Computed values

Compound  Symmetry  Functional  Remark  Result
SSe5Sn3  P3m1  TM  -  mh* (harmonic average over directions) 0.531 m0
Al2Ga2S5Se  C2  MS-B86bl  -  mh* (harmonic average over directions) 0.644 m0
BaBrSe  Immm  PBEsol+D3(BJ)  doubtful  mh* (harmonic average over directions) 1.965 m0
Cs3FH2  Immm  r2SCAN meta-GGA  -  mh* (harmonic average over directions) 1.233 m0
CdMgSSe2Zn  P1  HSE06 hybrid DFT  -  mh* (harmonic average over directions) 0.409 m0; G_Hill 21.13 GPa; Young's modulus E in the Hill approximation 56.36 GPa; ω_max(Γ) of the simulation cell 336.2 cm-1; mixing enthalpy with respect to Cm MgCdZnSe3 and Cm MgCdZnS3 0.535 meV/atom; Hill-averaged Poisson ratio 0.334
BiLaRb2S3Te  Pm  DFT (PBEsol)  doubtful  mh* (harmonic average over directions) 1.143 m0
SrMgCdAs2O8  R3  AM05  doubtful  mh* (harmonic average over directions) 3.728 m0
AsHInRb  P3m1  r2SCAN meta-GGA  doubtful  mh* (harmonic average over directions) 0.205 m0
NaAlNH  P63mc  r2SCAN meta-GGA  -  mh* (harmonic average over directions) 1.333 m0
Zn3Al2O6  R3m  DFT-LDA  -  mh* (harmonic average over directions) 1.244 m0
AgNa2P  Cmcm  r2SCAN meta-GGA  -  mh* (harmonic average over directions) 0.585 m0
F2O6P2Se  P-3  DFT-LDA  -  mh* (harmonic average over directions) 3.427 m0